Simulation summary

[LAK on r2SCAN geometries] amorphous form of InGaZnO4, O atom (of a hydroxyl; neighbours Ga at 1.92 Å (which has 5 O), Zn at 1.98 Å (5 O); H at 0.983 Å; 0.98 Å from the defect) at interstitial H (charge -1; as a hydroxyl; nearest metals Ga at 2.4 Å, Ga at 2.4 Å, Zn at 2.6 Å, Zn at 3.1 Å and Zn at 3.1 Å) (remark: such values missed their lab check; a learned potential made the glass; metals trap two of the electrons, and in HSE06 such forms are almost never as stable as charge +1; includes a lasting rearrangement of the glass): C_Q (e²qQ/h) of ¹⁷O = -5.30 MHz, quadrupole asymmetry parameter η = 0.46
[LAK on r2SCAN geometries] a-InGaZnO (In:Ga:Zn = 3:1:1), O atom (bonded to 3 In and 1 Zn; 3.06 Å from the defect) at an O vacancy (charge 0; the missing O was bonded to 2 In and 1 Ga; nearest metals Ga at 1.6 Å, In at 1.9 Å, In at 2.6 Å, In at 3.5 Å and In at 3.7 Å) (remark: such values missed their lab check; a learned potential made the glass; it may ionize in a larger cell): C_Q (e²qQ/h) of ¹⁷O = 3.11 MHz
[r²SCAN] a-InGaZnO (In:Ga:Zn = 1:2:1), O atom (bonded to 1 Ga and 3 Zn at 1.86 to 2.17 Å), melt-quench model no. 3, without defects (remark: such values missed their lab check; a learned potential made the glass): C_Q (e²qQ/h) of ¹⁷O = 1.75 MHz, quadrupole asymmetry parameter η = 0.87
[LAK on r2SCAN geometries] a-InGaZnO (In:Ga:Zn = 3:1:2), O atom (neighbours Zn at 1.93 Å (which has 4 O), Zn at 2.11 Å (4 O), In at 2.18 Å (5 O), In at 2.33 Å (5 O); 2.49 Å from the defect) at an O vacancy (charge +2; the missing O was bonded to 1 In and 3 Zn; nearest metals Zn at 2.2 Å, In at 2.3 Å, Zn at 2.5 Å, Zn at 2.5 Å and Zn at 3.4 Å) (remark: such values missed their lab check; a learned potential made the glass): C_Q (e²qQ/h) of ¹⁷O = 2.36 MHz, quadrupole asymmetry parameter η = 0.64
[r2SCAN with semicore states] amorphous In-Ga-Zn oxide (In:Ga:Zn = 1:1:2), O atom (bonded to 1 Ga and 3 Zn at 1.90 to 2.04 Å), defect-free, quenched sample 4 (remark: such values missed their lab check; a learned potential made the glass): C_Q (e²qQ/h) of ¹⁷O = -3.20 MHz
[HSE06 on r2SCAN geometries] a-InGaZnO (In:Ga:Zn = 5:1:6), O atom (bonded to 2 In, 1 Ga and 1 Zn; 3.85 Å from the defect) at interstitial H (charge -1; as a hydroxyl; nearest metals Zn at 2.1 Å, In at 2.4 Å, Zn at 2.5 Å, Zn at 2.6 Å and Zn at 2.9 Å) (remark: such values missed their lab check; a learned potential made the glass; the structure isn't a minimum in HSE06; it may ionize in a larger cell; metals trap two of the electrons, and in HSE06 such forms are almost never as stable as charge +1; includes a lasting rearrangement of the glass): C_Q (e²qQ/h) of ¹⁷O = -3.01 MHz
[r²SCAN] a-InGaZnO (In:Ga:Zn = 2:1:1), O atom (bonded to 1 In and 2 Ga at 1.85 to 2.14 Å), melt-quench model no. 6, without defects (remark: such values missed their lab check; a learned potential made the glass): C_Q (e²qQ/h) of ¹⁷O = 4.99 MHz, quadrupole asymmetry parameter η = 0.60
[LAK on r2SCAN geometries] a-InGaO (In:Ga = 3:1), O atom (bonded to 3 In and 1 Ga; 3.76 Å from the defect) at an O vacancy (charge 0; the missing O was bonded to 4 In; nearest metals In at 1.9 Å, In at 2.1 Å, In at 2.3 Å, In at 3.0 Å and Ga at 3.2 Å) (remark: such values missed their lab check; a learned potential made the glass; it may ionize in a larger cell): C_Q (e²qQ/h) of ¹⁷O = 2.14 MHz